Simulation summary

According to DFT (r2SCAN), the rhombohedral Ir3Th(10-11) surface in R-3m has a surface formation energy of 2.11 J m⁻².